Q: What does r2SCAN give for Sr3TiSn2O9 (P-3m1)?
A: The ε$_∞$ (isotropic average) is 4.280, the direction-averaged n(0) is 2.069 and the optical anisotropy Δn (n$_e$ − n$_o$) is -0.011.

Task: estimate the PBEsol result for chalcopyrite AlAgTe$_2$ (ε$_{biax}$ = +0.8% in the (110) plane) (remark: doubtful).
Answer: ε$_∞$ (isotropic average) 9.153 and direction-averaged n(0) 3.026